Simulation summary

At the DFT-LDA level, Sc2SeS [R3m] shows an electronic DOS in a window of about ±0.2 eV centered on the Fermi energy of 0.479 states/eV per atom and a ⟨vF⟩ of 3.034 10⁵ m/s.
At the r2SCAN meta-GGA level, Mg2ZnAl [P63/mmc] shows an electronic DOS in a window of about ±0.2 eV centered on the Fermi energy of 0.329 states/eV per atom.
At the MS0 level, A15 Cr₃Pt shows an electronic DOS in a window of about ±0.2 eV centered on the Fermi energy of 1.411 states/eV per atom.
At the AM05 level, lead germanide (PbGe₇) [P3m1] shows an electronic DOS in a window of about ±0.2 eV centered on the Fermi energy of 0.146 states/eV per atom.
According to r2SCAN meta-GGA, PdFeOTe [P4/nmm] (under 3 GPa) (remark: doubtful: this method may have relaxed the cell to another structure than the given one) has an electronic DOS in a window of about ±0.2 eV centered on the Fermi energy of 0.447 states/eV per atom, a spin polarization near EF of -29.58 % and a largest local spin magnetic moment μ_spin of 3.804 μB.
According to HISS, the Rh-Co-Ga compound Rh₃CoGa₂ [P2/m] has an electronic DOS in a window of about ±0.2 eV centered on the Fermi energy of 0.142 states/eV per atom, a spin polarization near EF of -14.87 % and a largest local spin magnetic moment μ_spin of 2.512 μB.
According to OFR2, HfTa3C4 [Pm-3m] has an electronic DOS in a window of about ±0.2 eV centered on the Fermi energy of 0.283 states/eV per atom.
At the LDA (VWN) level, TaWSe3S [Pm] shows an electronic DOS in a window of about ±0.2 eV centered on the Fermi energy of 0.513 states/eV per atom.